When Ba1 F6 Ir1 Li1 in P312 is calculated with r2SCAN meta-GGA, the computed smallest direct band-gap energy Eg,dir is 3.06 eV and the computed band gap including spin-orbit coupling is 2.70 eV.

We ran HSE06 hybrid DFT on Co1 Ge2 Ir1 Ta2 in Pm and found that its computed smallest direct band-gap energy Eg,dir is 1.70 eV, its computed band gap including spin-orbit coupling is 1.44 eV and its computed min. direct gap (incl. SOC) is 1.58 eV.